## pristine C54 TiSi₂(001), surface Ti atom (bonded to H and 7 Si, and to Si of the adsorbate; level with the adsorbate-free surface's top heavy atom) beside intact adsorbed SiH2(NHtBu)2, coverage = 0.64/nm2
RPBE ΔSCF on r2SCAN+rVV10 geometries results
remark: its lab check passed, but had no case like this; the thin slab distorts; the surface is metastable, as it has a lower form; at best metastable, as a reacted form is lower
Ti 2p3/2 relative binding energy (substrate line set to zero): 0.45 eV

## hydroxylated anatase TiO₂(001) at a terminal OH coverage of 4.7 nm⁻², Ti atom (in C3H9O3Ti; bonded to 3 O, and to 2 O of the surface) of the adsorbed product of the step O-H* + Ti(OMe)4 → O-Ti(OMe)3* + MeOH, coverage = 0.78/nm2
r2SCAN ΔSCF on r2SCAN+rVV10 geometries results
remark: its lab check passed, but had no case like this; the real surface's full reconstruction is left out; the product may have lower forms; less sure for a transition metal in a compound
Ti 2p3/2 relative binding energy (substrate line set to zero): -0.43 eV
initial-state term of ΔEB(Ti 2p3/2) relative to the substrate line: -0.92 eV
final-state contribution to the Ti 2p3/2 core-level shift relative to the substrate peak: 0.49 eV

## bare TiN(100), Ti atom (in C9H21O3Ti; bonded to 3 O, and to N of the surface) of the adsorbed product of the step Ti(OiPr)4 → Ti(OiPr)3* + OiPr*, coverage 0.86 per nm²
RPBE ΔSCF on r2SCAN+rVV10 geometries results
remark: its lab check passed, but had no case like this; not fully relaxed in its magnetic state; the product may have lower forms; less sure for a transition metal in a compound
Ti 2p3/2 relative binding energy (substrate line set to zero): 0.02 eV